Simulation summary

We ran HSE06 (relaxed in HSE06) on F on O's site in amorphous InGaZnO4 (at an O site originally bonded to Ga at 1.92 Å, Zn at 1.94 Å, Zn at 1.99 Å, Zn at 2.06 Å) (remark: a learned potential made the glass; not checked against measurements; one site in one model) and found that its (1+/1-) defect level below the bottom of the conduction band is -0.74 eV.

When ZrNiGa [P-62m] is calculated with TASK (remark: not checked against measurements; the lattice has imaginary phonons at 295 K in one or more functionals), the ballistic conductance per unit area across the (0001) plane is 0.573 ×10¹⁵ S/m², the ballistic conductance per unit area across the (10-10) plane is 0.0760 ×10¹⁵ S/m², the ballistic conductance per unit area across the (11-20) plane is 0.0770 ×10¹⁵ S/m², the ballistic conductance per unit area across the (10-11) plane is 0.495 ×10¹⁵ S/m² and the average Sharvin conductance per unit area over all plane orientations is 0.296 ×10¹⁵ S/m².

When dissociative ionization of gas-phase PtBr4 by electron impact to give PtBr3⁺ + Br + 2e⁻ is calculated with CCSD(T)//ωB97X-D3(BJ) (remark: not checked against measurements; a ground state's spin is unsure), the thermochemical threshold Eth(0 K) is 11.06 eV.

We ran RPBE//r2SCAN+rVV10 on the etch step (*O)2Si(OH)2 + HF(g) + HF(g) → (*O)2SiF(OH) + HF(g) + H2O(g) (HF replacing OH, with a second HF as the proton's relay) on α-quartz SiO2(0001) with 9.7 geminal OH groups per nm² (simulation cell with a 1.44 nm² cross-section parallel to the surface) (remark: r2SCAN+rVV10 missed its lab check on barriers) and found that its energy barrier from the adsorbed state is 0.83 eV, its ETS relative to the separated reactants is 0.46 eV, its energy barrier of the back reaction from the adsorbed products is 1.36 eV and its overall barrier height with desorption, max(Ej − Ei) for state j after state i is 0.83 eV.

We ran ωB97X-D3(BJ) on gaseous Al(hfac) (name: (hexafluoroacetylacetonato)aluminium) and found that its Al Hirshfeld charge is 0.19 e and its Hirshfeld charge on the hexafluoroacetylacetonato ligand is -0.19 e.

We ran optB88-vdW//rev-vdW-DF2 on PH surface species on an MoSi2(112) slab (tetragonal, Si-terminated) (remark: the same calculation in rev-vdW-DF2 missed its lab check) and found that its energy of formation from PH3(g) and H2(g) is -0.84 eV.

When the surface reaction CCHC(C)O_ads → CCHCC_ads + O_ads on single-crystal Ru(10-11) is calculated with harmonic transition-state theory on optB88-vdW//rev-vdW-DF2 (remark: the same calculation in rev-vdW-DF2 missed its lab check on barriers), the log10(kf/s⁻¹) at 200 °C is 0.8, the log10(kf/s⁻¹) at 300 °C is 2.9, the log10(kf/s⁻¹) at 400 °C is 4.4 and the log10 of the reverse rate coefficient in s⁻¹ per surface site at 300 °C, for unit coverages of the reacting species is -1.2.

When acid hydrolysis of the Si–N bond in the silicon nitride cluster model Si(NH2)3-NHSiH3 by H3O⁺ in aqueous solution (3 added explicit waters, c(etchant) = 1 mol/L, associative path instead of the lowest path located) is calculated with PBE0-D3(BJ)/SMD//B3LYP-D4 (remark: this method missed its lab check; ωB97M-V's Si-N barriers are far below those from measured etch rates), the Gibbs energy of activation at 25 °C taken as the largest increase from the reactants or any preceding minimum is 65.7 kJ mol⁻¹.

When an O atom (in CHO2; bonded to C, and to Hf of the surface) of reacted HCOOH (split into CHO2 (on Hf) and H (on O)) on hydroxylated monoclinic HfO2(-111), with 2.3 terminal OH, 2.3 bridging OH and 2.3 H2O per nm² (coverage 0.76 per nm²) is calculated with HSE06 ΔSCF on r2SCAN+rVV10 geometries (remark: its lab check passed, but had no case like this; other products may be lower), the O 1s BE (vs. E_vac of the adsorbate-free surface, one-point calibration to experiment) is 536.89 eV and the O 1s core-level shift with respect to the substrate line is 2.17 eV.

When polar orthorhombic HfO2 with Si substituting for 6.25% of the cations (-2% biaxially strained (001) film, disorder represented by a single Hf30Si2O64 SQS, concerted polarization flip via Pbcm as the oxygens pass between cations from one side of their plane to the other) is calculated with HSE06 on r2SCAN+rVV10 geometries, the theoretical band gap (at the transition state) is 5.69 eV.

We ran r2SCAN + a Boltzmann size-effect model on SrAu5 [P6/mmm] ((10-11) top surface, current in that plane and perpendicular to [-12-10], single crystal with fully diffuse surfaces) (remark: not checked against measurements; its bulk resistivity comes from a calculation that missed its lab check) and found that its electrical resistivity as a 5 nm thin film at 295 K is 35.9 micro-ohm cm, its electrical resistivity as a 10 nm thin film at 295 K is 25.5 micro-ohm cm and its electrical resistivity as a 20 nm thin film at 295 K is 20.3 micro-ohm cm.

We ran GGA-PBEsol on (Al,Si):Hf0.5Zr0.5O2, tetragonal P42/nmc, 12.5% Al plus 6.25% Si cation-site substitution with compensating vacancies on 3.12% of O sites (relaxed lattice parameters and positions (zero stress), one Hf13Zr13Al4Si2O62 SQS, no configurational averaging) (remark: the same calculation in r2SCAN+rVV10 missed its lab check; the tetragonal cell is distorted, and is tetragonal only on average; linear only in small fields) and found that its mean strain-clamped static permittivity, electronic plus ionic is 28.5, its lowest principal static dielectric constant at constant strain is 22.3, its intermediate principal low-frequency dielectric constant at constant strain, ionic plus electronic is 27.8 and its largest principal static relative permittivity ε^S is 35.3.